crystal; symmetry; system; functional; remark; result
LiLaMg2; P42/mmc; (110) surface; DFT (r2SCAN); -; γ_surf 0.8 J/m²
Ni3Ge (010); Pmmn; non-spin-polarized; DFT (r2SCAN); -; γ_surf 1.7 J/m²
TiZrB4 (10-13); P6/mmm; -; DFT (r2SCAN); -; γ_surf 3.4 J/m²
La3RuN5; P4/ncc; (111) surface; r2SCAN+rVV10; -; vacuum work function 2.8 eV
NaSi2N3; Cmc21; gap: HSE06, wavelength: 589, thickness: 500; r2SCAN+rVV10 with independent particles and HSE06's gap, where absorption reaches 1 per μm; by direct transitions alone, 0.78 eV above the indirect gap; photon energy at which the absorption coefficient reaches 1 μm⁻¹ 6.59 eV
Ce3La7Ca3N13; R3; temperature: 600, bands: hse06, carriers: electrons, doping: 19; r2SCAN's bands fitted to HSE06's (with spin-orbit coupling); -; band gap used in the calculation (HSE06 with spin-orbit coupling) 1.67 eV
Pb4Te3S; R-3m; -; r2SCAN+rVV10; -; heat of formation -0.5 eV atom⁻¹
Y5SrP2S4; P-3m1; -; DFT (PBEsol); -; mean atomic volume 22 Å³ per atom
YGe3; Cmcm; (130) surface; DFT (LDA); -; vacuum work function 4.2 eV
Sn4Se3S; Pm; temperature: 600, bands: hse06, carriers: holes, doping: 19; r2SCAN's bands fitted to HSE06's (with spin-orbit coupling); -; band gap used in the calculation (HSE06 with spin-orbit coupling) 0.95 eV
Nb4NiTe4; Pbam; -; r2SCAN+rVV10, from the Fermi surface; -; mean free-carrier plasma frequency ωpl 1.79 eV
LiGe; Cmcm; -; DFT (r2SCAN); -; heat of formation -0.3 eV atom⁻¹
Ir2SnBaO6; C2/m; -; hybrid DFT (HSE06); -; net spin moment 0.0 μB/atom
Sc3GeSe2; Immm; -; DFT (r2SCAN); -; "width of the photon-energy range with indefinite permittivity 0.00 eV; C* 1; CIELAB L* 68; color coordinate a* 1; yellowness (b*) 0.0; minimum plasma frequency over polarization directions 3.79 eV"
Li3PS4; I-42m; gap: HSE06, wavelength: 193, period: 100, width: 30, height: 150; Meep, on r2SCAN with the gap of HSE06; -; "extinction ratio of the wire grid at 193 nm 36.5 dB; pass-axis transmittance of the wire grid at 193 nm 24 %"
Ag2BiNi2V2O12As; I41/acd; temperature: 150; r2SCAN+U; -; "Γ_4ph/Γ_total of heat-carrying phonons at 150 K (r2SCAN+U, BTE) 11.0 %; mean free path at which the normalized cumulative κph reaches 0.5 at 150 K in r²SCAN+U BTE calculations 8.0 nm"